Task: estimate the vdW-DF2 result for O3 adsorbed on Ru(0001), with a full layer of H in fcc hollows (coverage 0.99 per nm², intact) (remark: at best metastable, as a reacted form is lower in r2SCAN+rVV10; a bond of the surface opens).
Answer: shortest bond from adsorbate O to surface Ru 2.07 angstrom